DFT results

According to r2SCAN, half-Heusler FeVSb has a mean spins with what they induce (V) of 1.46 μB and a mean spins with what they induce (Fe) of 1.46 μB.

At the r2SCAN+rVV10 level, AuRb₂H in Cmcm shows a hole mass (along a) of 0.42 m_e, a hole mass (along c) of 0.82 m_e and a hole mass (along b) of 10 m_e.

According to r2SCAN, Ti₄BaN₆ in Cmcm has an energy above hull of 137 meV/atom, a cohesive energy of 6.00 eV/atom and a density of 5.43 g/cm³.

According to r2SCAN+rVV10, AuGdPbTe₃ in Cmcm has a nearest neighbours (Au–Te) of 2.77 Å, a nearest neighbours (Gd–Te) of 3.12 Å and a nearest neighbours (Pb–Te) of 3.28 Å.

According to r2SCAN, Cm₃Os₂O₁₀ in P-1 has a plasma frequency of 0.37 eV, a rms Fermi velocity of 1.35 ×10⁵ m/s, a resistivity times mean free path of 541 ×10⁻¹⁶ Ω m², a lowest plasma frequency of 0.09 eV, a highest plasma frequency of 0.54 eV and a resistivity times mean free path along best axis of 268 ×10⁻¹⁶ Ω m².

At the r2SCAN+U level, UAgLiCl₆ in P-31c shows a band centre from the valence band top (filled shells, Cl 3p) of -2.77 eV.

At the r2SCAN level, Fe₂Mn in Cmcm shows a reflectance (450 nm) of 53 %, a reflectance (550 nm) of 53 %, a reflectance (633 nm) of 54 % and a reflectance (650 nm) of 54 %.

According to r2SCAN, Nb₃Ge in P4₂/n has an elastic constant (C11) of 261 GPa, an elastic constant (C12) of 173 GPa, an elastic constant (C13) of 130 GPa, an elastic constant (C33) of 280 GPa, an elastic constant (C44) of 74.6 GPa and an elastic constant (C66) of 85.9 GPa.

At the r2SCAN level, Hf2CuGa in Amm2 shows a field gradient Vzz (Cu) of 4.83 ×10²¹ V/m², a field gradient's asymmetry (Cu) of 0.25, a quadrupole coupling size (Cu) of 25.7 MHz, a highest NQR line (Cu) of 13.0 MHz, a field gradient Vzz (Ga) of 7.68 ×10²¹ V/m² and a field gradient's asymmetry (Ga) of 0.05.

At the r2SCAN level, Ir₃WV₂ in P4/mmm shows a unscreened plasma energy of free electrons of 6.78 eV, a least unscreened plasma energy over polarisations of 5.92 eV, a sunlight absorbed by an opaque piece of 37 %, a daylight through a 10 nm film of 11 %, a width of hyperbolic range of 0.00 eV and a mean interband ε2 from 800 to 2500 nm of 23.

According to r2SCAN shifted to the HSE06 gap, Ca₃As₂O₈ in C2/m has a refractive index at 589 nm (nearly perpendicular to the bc plane) of 1.71, a refractive index at 589 nm (along b) of 1.76 and a refractive index at 589 nm (at 4° from c) of 1.76.

At the r2SCAN level, La2Pd5Ge in I4mm shows a states at the Fermi level per eV per atom of its element (La 5d) of 0.066, a states at the Fermi level per eV per atom of its element (La 4f) of 0.016, a states at the Fermi level per eV per atom of its element (Pd 4d) of 0.078, a states at the Fermi level per eV per atom of its element (Ge 4s) of 0.029 and a states at the Fermi level per eV per atom of its element (Ge 4p) of 0.36.

According to r2SCAN, Ga₃ZnRh₄Sr₂ in P-4m2 has a mean Bader charge (Sr) of 1.40 e, a mean Bader charge (Rh) of -0.92 e, a mean Bader charge (Zn) of 0.19 e and a mean Bader charge (Ga) of 0.23 e.

At the r2SCAN level, Ru₆Li₂NaO₁₂ in P-6 shows a mean Bader basin volume (Na) of 8.7 Å³, a mean Bader basin volume (Li) of 3.1 Å³, a mean Bader basin volume (Ru) of 10.9 Å³ and a mean Bader basin volume (O) of 10.9 Å³.

At the r2SCAN+rVV10 shifted to the HSE06 gap level, Ca₂Li₂CsBr₇ in I4/mmm shows a refractive index at long wavelengths of 1.77, an electronic permittivity of 3.15, a refractive index at 589 nm of 1.81, a birefringence at long wavelengths of 0.001, a birefringence at 589 nm of 0.000 and a Abbe number of 35.

At the r2SCAN level, Mg₆CaBa₅ in Immm shows a volume of 40.0 Å³ per atom.